DFT results

| Crystal | Space group | System | Theory | Remark | Result |
|---|---|---|---|---|---|
| tetragonal intermetallic Sc₃IrZn₂ | P4/mmm | - | GGA-PBEsol | - | mass per unit volume 7.290 g cm⁻³; mean nearest-neighbor separation 2.806 Å; lattice parameter a 3.253 Å; c-axis lattice parameter 9.853 Å; average Ir-site bond length (8 nearest neighbors) 2.774 Å |
| Cs2Cu2ZrTe4 | C222 | -0.75% biaxial strain in the (001) plane | HSE | - | lattice parameter a 6.288 Å; b lattice parameter 15.40 Å; c-axis lattice parameter 6.366 Å; mass per unit volume 5.358 g cm⁻³; mean nearest-neighbor separation 2.962 Å; distance from zirconium to the closest atom in its first coordination shell 2.723 Å |
| tetragonal TiOF | P4₁2₁2 | - | OFR2 | - | net magnetic moment μ 0.3 μB per atom |
| tetragonal BaMgO₂ (barium magnesium oxide) | P4/nmm | - | LDA | doubtful: it includes the strain energy of another functional's geometry | ΔHf -2.9 eV/atom |
| TlSnBi | I4mm | - | MACE-MPA-0 (machine-learned potential) | - | volume 32 Å3/atom |
| tetragonal intermetallic Pd₃NiAu₂ | P4/mmm | NSP calculation | BLYP | - | density of states within about 0.4 eV of the Fermi energy 1.230 states/eV per atom |
| tetragonal intermetallic NbW₂Al | I4/mmm | - | optB88-vdW | - | density of states within about 0.4 eV of the Fermi energy 0.889 states/eV per atom |
| tetragonal CuAgTlAlS₄ | I-4 | - | WC | doubtful: it includes the strain energy of another functional's geometry | ΔHf -0.5 eV/atom |
| monoclinic Cs₂InSb (cesium indium antimonide) | P2₁/m | +1% [010] uniaxial strain, lateral dimensions fixed | HSE | doubtful | average electron effective mass 0.62 m0 |
| NiCuAl4 | P3m1 | -2% biaxial strain in the (10-10) plane | r²SCAN | - | density of states within about 0.2 eV of the Fermi energy 0.304 states/eV per atom; mean in-plane stress σ∥ (positive = tensile) -4.777 GPa |
| tetragonal Mn₂Ni₄SiGe | P4/mmm | - | GGA-PBEsol | - | C13 195.3 GPa; C33 211.5 GPa; C44 97.12 GPa; maximum local spin moment 3.237 Bohr magnetons; Poisson's ratio from the Hill-averaged bulk and shear moduli 0.409; isotropic aggregate VP 5.410 km/s |
| orthorhombic IrPtSi₂ (iridium platinum silicide) | Pmc2₁ | - | HISS | - | volume 14 Å3/atom |